{"formula": "hydroxylated α-cristobalite SiO2(101) (single silanols, 4.9 OH/nm²)", "case": "band of the Si-O stretch of O bonded to Hf and Si (mixed with the Hf-O stretch of O bonded to Hf and Si; one mode per cell) at the reacting site after the step O-HfCl3* + H2O2 → O-HfCl2(OOH)* + HCl (earlier: HfCl4 binds at O-H and loses Cl as HCl), 1.6 nm² surface cell", "xc": "HSE06-D3(BJ)", "remark": "such values missed their lab check in r2SCAN+rVV10; the product may have lower forms", "vibrational frequency in the harmonic approximation [cm^-1]": 1031}